Calculated properties

* adsorbed CH3NH2 on Mo(321): RPBE//rev-vdW-DF2 (remark: the same calculation in rev-vdW-DF2 missed its lab check on binding energies) ΔG_ads (harmonic approximation, 200 °C, 10 Pa) 0.43 eV, ΔG_ads (harmonic approximation, 300 °C, 10 Pa) 0.66 eV, ΔG_ads (harmonic approximation, 400 °C, 10 Pa) 0.90 eV